- amorphous phase of In-Ga-Zn-O with 2:3:1 cation stoichiometry, O atom (bonded to 2 In and 1 Ga; 2.51 Å from the defect) at interstitial H (charge -1; as H on metal; nearest metals In at 1.9 Å, In at 1.9 Å, In at 2.8 Å, Ga at 3.0 Å and Ga at 3.1 Å): r²SCAN (remark: such values missed their lab check; a learned potential made the glass; usually not the lowest form at this charge; includes a lasting rearrangement of the glass) NQCC C_Q for ¹⁷O 6.45 MHz, electric field gradient asymmetry parameter 0.10
- C absorbed interstitially beneath the Ni-terminated (100) surface of δ-phase Ni₂Si, axis convention b < a < c, θ(C) = 1.9 nm⁻², preferred site 0–2.15 Å deep: RPBE on rescaled rev-vdW-DF2 geometries (remark: the same calculation in rev-vdW-DF2 missed its lab check on pure metals; the clean slab may be magnetic) reaction energy for CH₄(g) → C(absorbed) + 2 H₂(g) (negative if exothermic) 3.35 eV
- a single W adatom on Ta(110) with Zn in a quarter of its top layer: transition-state theory on RPBE with r2SCAN+rVV10's prefactor (remark: not checked against measurements; the added element's arrangement is assumed; the prefactor is assumed, and may be tenfold off) adatom-surface atom exchange rate per path at 25 °C 0.026 s⁻¹, adatom-surface atom exchange rate per path at 100 °C 18 s⁻¹, adatom-surface atom exchange rate per path at 250 °C 31000 s⁻¹, adatom-surface atom exchange rate per path at 400 °C 1.9e+06 s⁻¹
- (111) crystal plane of beta-phase PbF₂, as a surface, reaction PbBr2* → Pb vacancy + PbBr2(g) at a top Pb atom (originally bonded to 7 F), lateral cell area of 1.35 nm²: RPBE//r2SCAN+rVV10 (remark: not checked against measurements; may include a rearrangement of the surface; the vacancy's form may be peculiar to r2SCAN+rVV10) energy to desorb the etch product 0.98 eV
- uncovered (0001) face of ruthenium, band of the Cu-O stretch of O bonded to C and Cu (mixed with the skeletal bend at C bonded to two C and O; one mode per cell) at the reacting site after the step Cu(acac)2 → Cu(acac)* + acac*, lateral cell size 1.0 nm²: r2SCAN+rVV10 (remark: such values missed their lab check in r2SCAN+rVV10; the product may have lower forms) vibrational frequency in the harmonic approximation 406 cm⁻¹, harmonic freq. (deuterated, H → D) 391 cm⁻¹
- aqueous conversion of [Bi(C2H8N2)(OH)(H2O)4]²⁺ (distorted pentagonal bipyramidal, singlet, ligand bound by 2 amine N) to [Bi(C2H8N2)(OH)(H2O)3]²⁺ (octahedral, singlet, ligand bound by 2 amine N), balanced by liquid water; ligand, in any protonation state: ethylenediamine: LC-ωPBE-D3(BJ)/SMD//B3LYP-D4 with no outer waters (remark: not checked against measurements) standard-state Gibbs free energy change (25 °C) -10.7 kJ/mol
- zincblende GaAs, vacancy–hydrogen complex (V_As–Hᵢ), total magnetization 0 μB (charge 0) and 1 μB (charge -1), defect in a metastable atomic configuration at charges 0 and -1: r²SCAN (remark: one charge is never the lowest (negative U)) configuration coordinate displacement ΔQ for the 0/-1 transition 5.41 amu^½ Å, max. atomic displacement, 0/-1 0.56 Å
- hydroxylated monoclinic HfO2(001), with 7.6 bridging OH per nm², Hf atom (bonded to 4 Cl, and to 3 O of the surface) of intact adsorbed HfCl4, coverage 0.95 per nm²: PBEsol ΔSCF on r2SCAN+rVV10 geometries (remark: not checked against measurements; partly dissociated, with a bond stretched by over 18%; less sure for a transition metal in a compound) Hf 4f7/2 BE shift from Hf with 4 bonded Cl neighbors in HfCl₄ vapor -2.36 eV
- polar orthorhombic (space group No. 29) Hf₀.₅Zr₀.₅O₂ co-substituted with Al (6.25% of cation sites) and Ti (3.12% of cation sites) plus compensating O-site vacancies (1.56% of O sites), σ = 0, Zr₁₅Hf₁₄Al₂TiO₆₃ SQS (one configuration), homogeneous P reversal through Pbcm, O anions traversing the metal planes: GGA-PBEsol (remark: not checked against measurements) polarization switching barrier 138.1 meV per formula unit, ΔE between final and initial polarization states, E_final − E_initial, with dopants kept on their original sites 9.5 meV per formula unit, ½ΔP on switching, c-axis component 73.5 μC/cm²
- reaction Ti(N(CH3)2)3(Cp)* → Ti(cyclo[CCHCHCHCH])(N(CH3)2)3* + H* on Si-terminated C54-TiSi2(111) precovered with 8.8 Si per nm², simulation cell of 1.82 nm² in the surface plane: RPBE//rev-vdW-DF2 (remark: the search may have missed a lower arrangement of the layer; the barrier may be too low, as DFT didn't follow the whole path) transition-state level on the energy profile, with the gas-phase reactant as zero 1.81 eV
- hydrogen-terminated 4H-SiC(0001) with one Si-H bond per top-layer Si atom, etch step (*C)3Si• + CF4(g) → (*C)3SiF + CF3(g) (the dangling bond taking F from CF4), periodic slab with a lateral area of 0.98 nm²: transition-state theory on HSE06-D3(BJ)//r2SCAN+rVV10 with a ωB97M-V cluster correction (remark: r2SCAN+rVV10 missed its lab check on barriers; on the hexagonally stacked one of this polytype's two terraces; semilocal DFT tends to lower or remove radicals' barriers) log₁₀[r(1 Torr, 25 °C)/s⁻¹] for reaction from the gas phase (r per free site) -17.5, log₁₀[r(1 Torr, 250 °C)/s⁻¹] for reaction from the gas phase (r per free site) -8.5, log₁₀[r(1 Torr, 600 °C)/s⁻¹] for reaction from the gas phase (r per free site) -3.5, common logarithm of the rate coefficient in s⁻¹ for crossing the barrier from the adsorbed state at 25 °C -9.1
- amorphous Ga-Zn oxide (Ga:Zn = 2:1), Ga atom (bonded to 4 O; 1.89 Å from the defect) at an O vacancy (charge +2; the missing O was bonded to 3 Ga; nearest metals Ga at 1.9 Å, Ga at 1.9 Å, Ga at 2.1 Å, Ga at 3.2 Å and Zn at 3.5 Å): r²SCAN (remark: such values missed their lab check; a learned potential made the glass; includes a lasting rearrangement of the glass) ⁷¹Ga quadrupolar coupling constant C_Q 12.4 MHz, electric field gradient asymmetry parameter 0.51
- single Pd-for-Rh substitution 0.5 Å deep in Si-terminated RhSi(011) (MnP prototype), indexed with b < a < c: RPBE on rescaled rev-vdW-DF2 geometries (remark: the same calculation in rev-vdW-DF2 missed its lab check on pure metals) Pd_Rh defect formation energy with chemical potentials from solid Pd and solid Rh 0.23 eV, segregation energy ΔE_seg referenced to a like site 3.3 Å beneath the surface (negative values favour this site) -0.19 eV
- a Ga dangling bond (backed by three N) near the interface of SiO2 on the polar faces of Al0.25Ga0.75N, 0.6 Å into the Al0.25Ga0.75N from interface 1, the metal face, (0001), of Al0.25Ga0.75N against SiO2, total charge 0, reaction: among the atoms of Ga-H + H2O, a step that breaks Ga-H, Ga-O and O-H and forms Al-O, Ga-O and H-H: r2SCAN+rVV10 (remark: one path at one site in one model; a more direct path may be much lower; may include a change elsewhere in the stack; not checked against measurements) activation energy of the forward reaction 1.17 eV, energy of the transition state relative to the final state 0.24 eV
- gaseous nPrSH, name: 1-propanethiol: G0W0@ωB97X-D3(BJ)//ωB97X-D3(BJ) (remark: not checked against measurements) ionisation energy of occupied level 10, counted from the highest, degenerate levels grouped 21.4 eV, ionisation energy of occupied level 11, counted from the highest, degenerate levels grouped 23.5 eV, ionisation energy of occupied level 12, counted from the highest, degenerate levels grouped 25.7 eV
- [Pd(C₃H₄N₂)₂(H₂O)₂]2+ in water, square planar, singlet, ligand bound by 2 ring N, protonated at ring N ×2; ligand, in any protonation state: pyrazole: B3LYP-D4/C-PCM with no outer waters internuclear distance between the most positively charged H and the O bonded to it 0.975 Å, ZPE correction 521.8 kJ/mol, Pd coordination number 4